{"compound": "amorphous SiO2 surface with 4.1 OH groups per nm²", "system": "band of the antisymmetric C-H stretch of CH2 bonded to two C (one mode per cell) at the reacting site before the step O-H* + O-Ru(EtCp)* → (O)2Ru* + EtCpH (earlier: Ru(EtCp)(dmpd) binds at O-H and loses dmpd as Hdmpd; dmpd = 2,4-dimethylpentadienyl), 1.5 nm² supercell", "method": "PBEsol", "remark": "not checked against measurements; one small patch, and a learned potential made the glass", "IR band intensity per simulation cell (electric field along the surface normal) [km/mol]": 0.6}